Simulation summary

When substitutional Pb on the Si site (Pb_Si) in α-quartz SiO2 (P3221) (in its lowest form at each charge) is calculated with r2SCAN (remark: a doubtful state; not checked against measurements), the lowest principal value of the defect elastic dipole, q = -2, Fermi energy at the valence-band maximum (expansion positive) is 0.4 eV, the intermediate principal value of the force dipole tensor (elastic dipole, positive for dilation of the crystal) in the -2 charge state, EF at the valence band top is 5.8 eV and the maximum principal elastic dipole, charge -2, EF − E_VBM = 0 (positive for expansion) is 13.0 eV. When an O atom (of a hydroxyl; neighbours Ga at 1.93 Å (which has 4 O), Zn at 2.01 Å (5 O), In at 2.30 Å (6 O); H at 0.974 Å; 0.97 Å from the defect) at interstitial H (charge -1; as a hydroxyl; nearest metals Ga at 2.3 Å, Zn at 2.5 Å, In at 2.7 Å, In at 2.8 Å and Zn at 2.8 Å) in amorphous mixed oxide of indium, gallium and zinc in the atomic proportions 2:1:1 is calculated with HSE06 on r²SCAN geometries (remark: such values missed their lab check; a learned potential made the glass; it may ionize in a larger cell; metals trap two of the electrons, and in HSE06 such forms are almost never as stable as charge +1; includes a lasting rearrangement of the glass), the C_Q (e²qQ/h) of ¹⁷O is -6.10 MHz and the EFG asymmetry parameter η is 0.57. We ran PBEsol on Ce-doped tetragonal HfO2 (P42/nmc) with 12.5% of the cation sites substituted (clamped to the polar phase's (111) plane at 0% biaxial strain, in its own lowest orientation, one quasi-random Hf28Ce4O64 cell) (remark: the same calculation in r2SCAN+rVV10 missed its lab check; the tetragonal cell is distorted, and is tetragonal only on average) and found that its average low-frequency dielectric constant at constant strain is 28.4, its out-of-plane static permittivity at fixed strain, fourfold axis about 55° from the film normal is 28.5, its ε_min^S (static, smallest principal value) is 25.3, its intermediate principal value of the clamped static dielectric tensor is 28.2 and its highest principal static relative permittivity at constant strain is 31.6. When the dissociation of adsorbed SiH2Cl into adsorbed SiH2 and Cl on the Ni/Si-terminated NiSi(111) surface is calculated with optB88-vdW//rev-vdW-DF2 (remark: the same calculation in rev-vdW-DF2 missed its lab check), the forward barrier Ea,fwd, referenced to the adsorbed reactant is 0.46 eV. When the gas-phase silylation reaction MoOCl3 + Si2H6 → MoO(SiH3)Cl2 + SiH3Cl is calculated with ωB97X-D3(BJ), the Mo–Si internuclear separation for the new bond in the first-listed product is 2.50 Å, the Mayer bond index for the Mo-Si bond formed in the first product is 0.99, the Hirshfeld charge q(Mo) in the first product is 0.64 e, the new Si–Cl bond length in the second product is 2.05 Å, the Mayer bond order of the second product's new silicon–chlorine bond is 1.13 and the partial atomic charge of silicon in the second product (Hirshfeld method) is 0.34 e. We ran rev-vdW-DF2//r²SCAN+rVV10 on the reaction NH2* → NH2(g) (desorption of a radical) at a surface Si atom on otherwise H-covered 4H-SiC(0001) (a neighbouring Si bears H, 0.98 nm² cell) (remark: not checked against measurements) and found that its energy of desorption is 4.64 eV. When a surface Mo atom (bonded to 10 Mo; level with the surface's top heavy atom; one of 16 alike) of adsorbate-free Mo(110) is calculated with RPBE ΔSCF on r²SCAN+rVV10 geometries, the Mo 3d5/2 binding energy (referenced to the Fermi level, calibrated to one measured line) is 227.68 eV and the Mo 3d5/2 core-level shift with respect to the substrate line is -0.21 eV. When an O atom (bonded to 2 In and 1 Ga; 2.88 Å from the defect) at interstitial H (charge -1; as H on metal; nearest metals Zn at 1.7 Å, In at 1.9 Å, Zn at 2.4 Å, In at 3.1 Å and Ga at 3.5 Å) in a-InGaZnO4 is calculated with r2SCAN (remark: such values missed their lab check; a learned potential made the glass; usually not the lowest form at this charge), the C_Q (e²qQ/h) of ¹⁷O is 4.33 MHz and the EFG asymmetry parameter η is 0.20. When interstitial H near the interface of amorphous HfO2 on monolayer WSe2 (0.3 Å into the monolayer WSe2 from interface 1, bonded to 1 O at charge +1, bonded to 1 Hf at charge -1) is calculated with HSE06+D3(BJ) (remark: one site in one model; one charge is only metastable; its depth differs with its charge; this method missed its lab check), the ε(+1/0) − E_VBM (monolayer WSe2) is 2.67 eV, the transition level below conduction band of monolayer WSe2 (+1/0) is -0.93 eV, the (+1/0) charge transition level above the a-HfO2 VBM is 5.04 eV and the E_CBM(a-HfO2) − ε(+1/0) is 0.52 eV. When w-GaN:La with La at 4.17% of cation sites (stress-free, one quasi-random Ga46La2N48 cell) is calculated with LDA (remark: not checked against measurements), the a-axis lattice parameter is 3.185 Å and the unit-cell edge c is 5.182 Å. We ran r²SCAN+rVV10 on a free-standing (101) slab of polar orthorhombic (Pca21) ZrO2 with 8 cation layers (polar axis c, with 2 × (OH⁻ added on the positive face and H⁺ added on the negative face) per 37 Å² cell) (remark: not checked against measurements) and found that its relative energy of the parent bulk polymorph, referenced to bulk monoclinic P21/c is 34.8 meV per cation. When GaN (P63mc) (wurtzite structure, under a constant hydrostatic tension of 2 GPa, in shear on (0001) along [1-100], other stresses relaxed, stress and strain counted from the hydrostatic state) is calculated with RPBE, the τ_true at shear strain γ = 21% is 15.2 GPa, the τ_true at shear strain γ = 24.5% is 16.7 GPa, the τ_true at shear strain γ = 28% is 17.8 GPa, the τ_true at shear strain γ = 31.5% is 18.6 GPa, the τ_true at shear strain γ = 33% is 18.8 GPa and the τ_true at shear strain γ = 35% is 18.6 GPa.